Simulation summary

- PbSe in Cmcm, no. 63, Va_Pb: DFT-HSE06 (+2/0) thermodynamic transition level above the valence band edge 0.34 eV, (+2/0) thermodynamic transition level below the conduction band edge 0.99 eV, (0/−2) thermodynamic transition level above the valence band edge 0.37 eV, (0/−2) thermodynamic transition level below the conduction band edge 0.96 eV
- theta-Al2O3 in C2/m, no. 12, Va_O–Va_O: DFT-r2SCAN (remark: at or just beyond a band edge in HSE06) (−1/−2) thermodynamic transition level above the valence band edge 6.03 eV